{"formula": "pristine molybdenum (110) substrate", "case": "surface Mo atom (bonded to H and 10 Mo; level with the adsorbate-free surface's top heavy atom; one of 3 alike) beside reacted HCl (split into Cl (on Mo) and H (on Mo)), θ = 0.89 nm⁻²", "xc": "r2SCAN ΔSCF on r2SCAN+rVV10 geometries", "remark": "other products may be lower", "core-level Mo 3d5/2 binding energy (from the Fermi level, calibrated to one measured line) [eV]": 227.75, "core-level Mo 3d5/2 binding-energy shift (relative to the substrate's own line) [eV]": -0.15, "initial-state part of the Mo 3d5/2 shift (relative to the substrate's own line) [eV]": -0.01, "final-state (screening) part of the Mo 3d5/2 shift (relative to the substrate's own line) [eV]": -0.14}